First-principles data

At the PBEsol (partly with r2SCAN force constants) + T-matrix and Boltzmann transport level, Al_Sn in rutile stannic oxide (P4₂/mnm) (charge state q = 0, spin S = 1/2, defect density 1×10²⁰ cm⁻³) (remark: the same calculation in r2SCAN missed its lab check; leaves out scattering by the defect's spin or reorientation; sensitive to a small gap between the defect's levels) shows an average phonon-defect relaxation rate 1/τ at 1.5 THz, mass mismatch only of 0.50 ns⁻¹, an average phonon-defect relaxation rate 1/τ at 2 THz, mass mismatch only of 1.7 ns⁻¹, an average phonon-defect relaxation rate 1/τ at 3 THz, mass mismatch only of 10 ns⁻¹, an average phonon-defect relaxation rate 1/τ at 4 THz, mass mismatch only of 35 ns⁻¹, an average phonon-defect relaxation rate 1/τ at 6 THz, mass mismatch only of 48 ns⁻¹ and an average phonon-defect relaxation rate 1/τ at 8 THz, mass mismatch only of 63 ns⁻¹.

At the HSE06 (partly with r2SCAN force constants) + T-matrix and Boltzmann transport level, W on Si's site in zinc-blende GeSi (F-43m) (ordered model, charge -1, 1 unpaired electron, no free-carrier scattering, 1e20 defects/cm³) (remark: the same calculation in r2SCAN missed its lab check on dopants that give free carriers; leaves out scattering by the defect's spin or reorientation; from a small supercell, whose images affect the defect strongly; the real, disordered material conducts heat much less well; the force constants are rough) shows an average phonon-defect relaxation rate 1/τ at 0.5 THz, mass mismatch only of 0.047 ns⁻¹, an average phonon-defect relaxation rate 1/τ at 1 THz, mass mismatch only of 1.0 ns⁻¹, an average phonon-defect relaxation rate 1/τ at 1.5 THz, mass mismatch only of 10 ns⁻¹, an average phonon-defect relaxation rate 1/τ at 2 THz, mass mismatch only of 140 ns⁻¹, an average phonon-defect relaxation rate 1/τ at 3 THz, mass mismatch only of 56 ns⁻¹ and an average phonon-defect relaxation rate 1/τ at 4 THz, mass mismatch only of 37 ns⁻¹.

At the PBEsol (partly with r2SCAN force constants) + T-matrix and Boltzmann transport level, Bi_C in diamond (carbon) (charge state q = 0, spin S = 1/2, defect density 1×10²⁰ cm⁻³) (remark: the same calculation in r2SCAN missed its lab check; leaves out scattering by the defect's spin or reorientation; from a small supercell, whose images affect the defect strongly) shows an average phonon-defect relaxation rate 1/τ at 4 THz, mass mismatch only of 50 ns⁻¹, an average phonon-defect relaxation rate 1/τ at 6 THz, mass mismatch only of 1300 ns⁻¹, an average phonon-defect relaxation rate 1/τ at 8 THz, mass mismatch only of 160 ns⁻¹, an average phonon-defect relaxation rate 1/τ at 12 THz, mass mismatch only of 67 ns⁻¹, an average phonon-defect relaxation rate 1/τ at 16 THz, mass mismatch only of 53 ns⁻¹ and an average phonon-defect relaxation rate 1/τ at 24 THz, mass mismatch only of 80 ns⁻¹.

According to HSE06 (partly with r2SCAN force constants) + T-matrix and Boltzmann transport, Br_O in beta-gallium(III) oxide (C2/m) (3-fold O site, two of its bonds to octahedral Ga, q = +1, without phonon-carrier scattering, defect density 1e20 cm⁻³) (remark: the same calculation in r2SCAN missed its lab check on dopants that give free carriers) has an average phonon-defect relaxation rate 1/τ at 1.5 THz, mass mismatch only of 0.39 ns⁻¹, an average phonon-defect relaxation rate 1/τ at 2 THz, mass mismatch only of 1.7 ns⁻¹, an average phonon-defect relaxation rate 1/τ at 3 THz, mass mismatch only of 19 ns⁻¹, an average phonon-defect relaxation rate 1/τ at 4 THz, mass mismatch only of 27 ns⁻¹ and an average phonon-defect relaxation rate 1/τ at 6 THz, mass mismatch only of 28 ns⁻¹.

According to r2SCAN + T-matrix and Boltzmann transport, Sc_Al in alpha-aluminum oxide (q = -1, S = 1/2, n_def = 1 × 10²⁰ cm⁻³, no scattering by free electrons or holes) (remark: this method missed its lab check on dopants that give free carriers; leaves out scattering by the defect's spin or reorientation) has an average phonon-defect relaxation rate 1/τ at 2 THz, mass mismatch only of 0.033 ns⁻¹, an average phonon-defect relaxation rate 1/τ at 3 THz, mass mismatch only of 0.20 ns⁻¹, an average phonon-defect relaxation rate 1/τ at 4 THz, mass mismatch only of 0.79 ns⁻¹, an average phonon-defect relaxation rate 1/τ at 6 THz, mass mismatch only of 9.7 ns⁻¹, an average phonon-defect relaxation rate 1/τ at 8 THz, mass mismatch only of 39 ns⁻¹ and an average phonon-defect relaxation rate 1/τ at 12 THz, mass mismatch only of 24 ns⁻¹.

At the PBEsol (partly with r2SCAN force constants) + T-matrix and Boltzmann transport level, Au_Al in aluminum nitride (AlN) (defect conc. 1E20/cm³, zero charge, 2 unpaired e⁻) (remark: the same calculation in r2SCAN missed its lab check; leaves out scattering by the defect's spin or reorientation; rough, as its electronic state depends on the k-points; sensitive to a small gap between the defect's levels) shows an average phonon-defect relaxation rate 1/τ at 2 THz, mass mismatch only of 11 ns⁻¹, an average phonon-defect relaxation rate 1/τ at 3 THz, mass mismatch only of 280 ns⁻¹, an average phonon-defect relaxation rate 1/τ at 4 THz, mass mismatch only of 370 ns⁻¹, an average phonon-defect relaxation rate 1/τ at 6 THz, mass mismatch only of 69 ns⁻¹, an average phonon-defect relaxation rate 1/τ at 8 THz, mass mismatch only of 65 ns⁻¹ and an average phonon-defect relaxation rate 1/τ at 12 THz, mass mismatch only of 73 ns⁻¹.

At the HSE06 (partly with r2SCAN force constants) + T-matrix and Boltzmann transport level, Mg_C in zinc-blende silicon carbide (q = 0, Mg displaced into an interstitial–vacancy-like geometry, n_def = 1 × 10²⁰ cm⁻³) (remark: the same calculation in r2SCAN missed its lab check; from a small supercell, whose images affect the defect strongly) shows an average phonon-defect relaxation rate 1/τ at 2 THz, mass mismatch only of 0.013 ns⁻¹, an average phonon-defect relaxation rate 1/τ at 3 THz, mass mismatch only of 0.070 ns⁻¹, an average phonon-defect relaxation rate 1/τ at 4 THz, mass mismatch only of 0.25 ns⁻¹, an average phonon-defect relaxation rate 1/τ at 6 THz, mass mismatch only of 1.7 ns⁻¹, an average phonon-defect relaxation rate 1/τ at 8 THz, mass mismatch only of 9.1 ns⁻¹ and an average phonon-defect relaxation rate 1/τ at 12 THz, mass mismatch only of 7.7 ns⁻¹.

According to HSE06 (partly with r2SCAN force constants) + T-matrix and Boltzmann transport, Ag_Zn in zinc(II) oxide (ZnO) (charge -1, defect conc. 1E20 cm-3, w/o free-carrier scattering) (remark: the same calculation in r2SCAN missed its lab check on dopants that give free carriers; the longest shear waves are probably too slow) has an average phonon-defect relaxation rate 1/τ at 0.5 THz, mass mismatch only of 0.0047 ns⁻¹ and an average phonon-defect relaxation rate 1/τ at 1 THz, mass mismatch only of 0.078 ns⁻¹.